LAK on r2SCAN geometries gives a Ga atom (neighbours O at 1.84, 1.89 and 1.89 Å; nearest metal Ga at 3.03 Å; 1.77 Å from the defect) with the most spin in its sphere at an O vacancy (charge +1; the missing O was bonded to 3 Ga; nearest metals Ga at 1.8 Å, Ga at 1.8 Å, Ga at 2.6 Å, Ga at 3.5 Å and Ga at 3.5 Å) in amorphous Ga-Zn-O with Ga:Zn = 2:1 (remark: not checked against measurements; a learned potential made the glass; the isotropic part lacks core polarization; this form is never the stable one in HSE06) an isotropic hyperfine parameter for ⁶⁹Ga of 2447 MHz, a ⁶⁹Ga hyperfine tensor principal component with the smallest absolute value of 2374 MHz, a gallium-69 principal hyperfine parameter A of intermediate magnitude of 2375 MHz and a principal value of A(⁶⁹Ga) with the largest magnitude of 2592 MHz.
HISS gives an iridium interstitial defect in baddeleyite-type hafnium dioxide (net magnetization 1 μB (q = +2), 0 μB (q = +1)) (remark: the host also self-traps holes; from an extrapolated curve; such barriers missed their lab check, and real ones can be far lower) a classical activation energy for hole capture at charge +1, from the CC diagram of 1.20 eV.
rev-vdW-DF2//r2SCAN+rVV10 predicts that the reaction BuSH → SBu* + H* (by S-H scission; BuSH = butanethiol) on amorphous TiO2 with 4.1 OH per nm² (1.46 nm² cell) (remark: r2SCAN+rVV10 missed its lab check on barriers; one patch of a glass that a learned potential made) has a ΔE‡ (from the adsorbed state) of 0.34 eV and an apparent activation energy relative to the separated reactants of -0.64 eV.
DD-PBE0 + transition-state theory with r2SCAN prefactors gives interstitial H in amorphous In-Ga oxide (In:Ga = 1:2) (180-atom sample no. 8) (remark: a learned potential made the glass; the activation energy is too high, to judge by measurements) an activation energy of diffusion for the defect in the +1 charge state, 100–400 °C of 1.72 eV and a log10 of the diffusion pre-exponential factor D0 in cm²/s, charge state +1, 100 to 400 °C of -0.7.
r²SCAN predicts that polar orthorhombic (Pca21) HfO2 with Mn on 3.12% of the cation sites and compensating vacancies on 1.56% of the O sites (stress-free, one quasi-random Hf31MnO63 cell, single domain, axis 1 the long one and 3 along the polarization as counted from fluorite) (remark: not checked against measurements) has an elastic stiffness coefficient c44 (Voigt notation) of 90 GPa, an elastic stiffness coefficient c55 (Voigt notation) of 85 GPa and an elastic stiffness coefficient c66 (Voigt notation) of 125 GPa.
r2SCAN+rVV10 predicts that wurtzite AlN co-doped with Zn (8.33% of cation sites) and Si (8.33% of cation sites) ((0001) epitaxial film, +2% biaxial strain, alloy modeled by one Al₄₀Zn₄Si₄N₄₈ SQS) has a ρ of 3.444 g/cm³, an effective IR-active phonon frequency for E ⊥ c of 622 cm^-1 and an effective frequency of polar phonons polarised along c of 584 cm^-1.
ωB97X-D3(BJ) gives gaseous Ti(NH2)2(NMe2)2⁺ (doublet, cation of: diamidobis(dimethylamido)titanium) an energy of zero-point vibrations of 5.811 eV.
PBEsol + Landauer transport gives C interstitial at the asymmetric Σ27 (1 -4 1)/(-11 -4 5) grain boundary in bcc Mo (θ = 35.4°) (site no. 43 of 67 in order of increasing energy from a machine-learning potential, 0.79 solutes per nm²) (remark: the same calculation in r2SCAN missed its lab check on pure metals' clean boundaries) a segregation-induced change in GB specific resistance of 0.093 fΩ m², a RA product of 1.00 fΩ m², a mean electron reflection probability for incidence from the (1 -4 1) grain of 56.1 %, a mean electron reflection probability for incidence from the (-11 -4 5) grain of 55.5 % and a Landauer conductance per unit area of 0.5569 ×10¹⁵ S/m².
ωB97X-D3(BJ) gives the precursor complex in the gas-phase ligand metathesis of Si(CH₃)₄ with AlCl₃ giving SiCl(CH₃)₃ and Al(CH₃)Cl₂ (S = 0) an Al–C separation for the bond created by the reaction of 2.31 Å and a Mayer bond order (MBO) of the Al–C bond created during the reaction of 0.42.
ωB97M-V without VV10//ωB97X-D3(BJ) gives gaseous In(SH) (name: (sulfanyl)indium) a dipole moment of 2.52 D.
r²SCAN predicts that one H atom captured in an O vacancy in a-InGaZnO_x (In:Ga:Zn = 2:1:2) (H attached to Zn (1.65 Å) and a second Zn (1.69 Å), 2.43 Å from the closest O, charge state q = -1) (remark: a learned potential made the glass; this method's wavenumbers just missed their lab check) has a highest H vibrational frequency in the harmonic approximation of 1618 cm^-1 and a q_Bader(H) of -0.46 e.
r²SCAN gives an In atom (neighbours O at 2.05, 2.15, 2.16 and 2.30 Å; H at 1.85 Å; nearest metal In at 3.22 Å; 1.85 Å from the defect) at an O vacancy holding two H (charge 0; as two H on metals; the missing O was bonded to 2 In, 1 Ga and 1 Zn; nearest metals In at 2.1 Å, In at 2.1 Å, Ga at 2.3 Å, Zn at 2.8 Å and Ga at 3.3 Å) in amorphous In-Ga-Zn-O (In:Ga:Zn = 3:1:2) (remark: such values missed their lab check, which had only other elements; a learned potential made the glass; includes a lasting rearrangement of the glass) a ¹¹⁵In quadrupolar coupling constant C_Q of 164 MHz and an EFG tensor asymmetry of 0.36.